Cu$_3$HgZn$_2$GaSiTe$_8$ in P-4, no. 81, ion: Cu, by: vacancy, directions: 1 / HSE06 (on a learned potential's structures, which DFT didn't relax again where its forces were small, with any size correction from that potential's own relaxations, and in HSE06's lattice) / E$_m$(V_Cu) along the lowest-barrier path (HSE06) 0.71 eV